{"formula": "Na6HCl3", "sg": "P4mm", "xc": "DFT (r2SCAN)", "optical transmission window width above the lowest-energy plasmon [eV]": 0.00, "width of the spectral range with hyperbolic behavior [eV]": 0.92, "chroma √(a*² + b*²)": 11, "L* colour parameter": 54, "a* value": 11, "b*": 2}
{"formula": "hexagonal ZnBN", "sg": "P6̄m2", "xc": "r2SCAN+rVV10", "optical transmission window width above the lowest-energy plasmon [eV]": 0.44, "width of the spectral range with hyperbolic behavior [eV]": 0.27, "chroma √(a*² + b*²)": 28, "L* colour parameter": 48, "a* value": -12, "b*": -25}
{"formula": "orthorhombic NaW₂O₂Br₆", "sg": "Immm", "xc": "r2SCAN+rVV10", "optical transmission window width above the lowest-energy plasmon [eV]": 0.56, "width of the spectral range with hyperbolic behavior [eV]": 0.89, "chroma √(a*² + b*²)": 9, "L* colour parameter": 57, "a* value": 1, "b*": -9}
{"formula": "orthorhombic MoI₂F₆", "sg": "Fmmm", "xc": "DFT (r2SCAN)", "optical transmission window width above the lowest-energy plasmon [eV]": 1.27, "width of the spectral range with hyperbolic behavior [eV]": 2.76, "chroma √(a*² + b*²)": 2, "L* colour parameter": 65, "a* value": 2, "b*": 0.00}
{"formula": "tetragonal Rb-Mg-Bi compound RbMg₂Bi₂", "sg": "I4/mmm", "xc": "r2SCAN+rVV10", "optical transmission window width above the lowest-energy plasmon [eV]": 0.00, "width of the spectral range with hyperbolic behavior [eV]": 0.00, "chroma √(a*² + b*²)": 9, "L* colour parameter": 62, "a* value": 4, "b*": -8}
{"formula": "Li2Pt3Al6", "sg": "P-3m1", "xc": "DFT (r2SCAN)", "optical transmission window width above the lowest-energy plasmon [eV]": 0.00, "width of the spectral range with hyperbolic behavior [eV]": 0.00, "chroma √(a*² + b*²)": 73, "L* colour parameter": 89, "a* value": -7, "b*": 73}
{"formula": "monoclinic RuOsO₂Br₄", "sg": "C2/m", "xc": "DFT (r2SCAN)", "optical transmission window width above the lowest-energy plasmon [eV]": 0.00, "width of the spectral range with hyperbolic behavior [eV]": 2.91, "chroma √(a*² + b*²)": 6, "L* colour parameter": 69, "a* value": 4, "b*": 4}
{"formula": "trigonal mercury niobium fluoride Hg₃NbF₆", "sg": "P3̄1m", "xc": "DFT (r2SCAN)", "optical transmission window width above the lowest-energy plasmon [eV]": 2.28, "width of the spectral range with hyperbolic behavior [eV]": 3.24, "chroma √(a*² + b*²)": 4, "L* colour parameter": 85, "a* value": -1, "b*": 4}
{"formula": "trigonal lithium hafnium sulfide LiHfS₂", "sg": "P3̄m1", "xc": "r2SCAN+rVV10", "optical transmission window width above the lowest-energy plasmon [eV]": 0.64, "width of the spectral range with hyperbolic behavior [eV]": 1.25, "chroma √(a*² + b*²)": 35, "L* colour parameter": 43, "a* value": 30, "b*": -19}
{"formula": "cubic Na-Li-Au compound NaLi₂Au", "sg": "Fm3̄m", "xc": "DFT (r2SCAN)", "optical transmission window width above the lowest-energy plasmon [eV]": 0.04, "width of the spectral range with hyperbolic behavior [eV]": 0.00, "chroma √(a*² + b*²)": 1, "L* colour parameter": 95, "a* value": 0.00, "b*": 1}
{"formula": "rhombohedral sodium calcium fluoride NaCa₃F₆", "sg": "R3̄m", "xc": "DFT (r2SCAN)", "optical transmission window width above the lowest-energy plasmon [eV]": 8.21, "width of the spectral range with hyperbolic behavior [eV]": 1.51, "chroma √(a*² + b*²)": 24, "L* colour parameter": 33, "a* value": 21, "b*": -13}
{"formula": "tetragonal Li₂SbBr₄", "sg": "I4/mmm", "xc": "r2SCAN+rVV10", "optical transmission window width above the lowest-energy plasmon [eV]": 1.13, "width of the spectral range with hyperbolic behavior [eV]": 2.27, "chroma √(a*² + b*²)": 60, "L* colour parameter": 83, "a* value": -14, "b*": 59}
{"formula": "Sr2Pt", "sg": "Fm-3m", "xc": "DFT (r2SCAN)", "optical transmission window width above the lowest-energy plasmon [eV]": 0.00, "width of the spectral range with hyperbolic behavior [eV]": 0.00, "chroma √(a*² + b*²)": 27, "L* colour parameter": 87, "a* value": -15, "b*": 23}
{"formula": "K3NaB3N3", "sg": "P3", "xc": "DFT (r2SCAN)", "optical transmission window width above the lowest-energy plasmon [eV]": 2.39, "width of the spectral range with hyperbolic behavior [eV]": 0.28, "chroma √(a*² + b*²)": 10, "L* colour parameter": 95, "a* value": -1, "b*": 10}
{"formula": "orthorhombic KAc₅Te₆S₆", "sg": "Pmm2", "xc": "r2SCAN+rVV10", "optical transmission window width above the lowest-energy plasmon [eV]": 0.00, "width of the spectral range with hyperbolic behavior [eV]": 2.16, "chroma √(a*² + b*²)": 48, "L* colour parameter": 78, "a* value": -1, "b*": 48}
{"formula": "tetragonal Y₂SbO₂", "sg": "I4/mmm", "xc": "r2SCAN+rVV10", "optical transmission window width above the lowest-energy plasmon [eV]": 0.63, "width of the spectral range with hyperbolic behavior [eV]": 1.95, "chroma √(a*² + b*²)": 51, "L* colour parameter": 68, "a* value": 29, "b*": 42}